DFT results

With r2SCAN, we obtain for the (111) surface of BaNiAs2 [Cmcm] (no spin) a work function of 3.61 eV.

Calculations on the (210) surface of nickel boride (NiB) [Pnma, no. 62] (no spin) with r2SCAN yield a work function of 5.21 eV.

With r2SCAN, we obtain for the (103) surface of barium rhodium hydride (Ba2RhH6) [I4/mmm, no. 139] a work function of 3.32 eV.

With r2SCAN, we obtain for the (101) surface of aluminum molybdenum nitride (Al3Mo8N16) [P2/m, no. 10] a work function of 5.87 eV.

With r2SCAN, we obtain for the (001) surface of VAg6Al2 [I4/mmm] a work function of 4.19 eV.

Calculations on the (31-2) surface of Ta2FeOsAl2 intermetallic [C2/m, no. 12] with r2SCAN yield a work function of 4.48 eV.

Calculations on the VW4Ge2Si(210) surface [I4/mcm, no. 140] with r2SCAN yield a work function of 4.60 eV.

With r²SCAN+rVV10, we obtain for the (310) surface of gadolinium iridium antimonide (Gd5IrSb4) [I4/m, no. 87] a work function of 4.22 eV.

With r2SCAN, we obtain for the (321) surface of copper silicide (Cu12Si) [Im-3, no. 204] a work function of 4.59 eV.

Calculations on the (010) surface of lanthanum copper oxide (La3CuO) [Cmcm, no. 63] with r2SCAN yield a work function of 2.81 eV.

With r²SCAN+rVV10, we obtain for the Sb7Te(0001) surface [R-3m, no. 166] a work function of 4.11 eV.

With r2SCAN, we obtain for the TiGeSi(151) surface [Cmcm, no. 63] a work function of 4.41 eV.

Calculations on the (0001) surface of Hf3C2Sb2 [P-3m1] with PBEsol yield a work function of 4.65 eV.

With r2SCAN, we obtain for the (11-20) surface of platinum antimonide (Pt6Sb) [P63/m, no. 176] a work function of 5.13 eV.

With rev-vdW-DF2, we obtain for the (001) surface of zirconium titanium selenide (ZrTiSe4) [P2/m, no. 10] a work function of 5.61 eV.

With r2SCAN, we obtain for the (111) surface of Fe2PtB2 [Cmmm] a work function of 5.07 eV.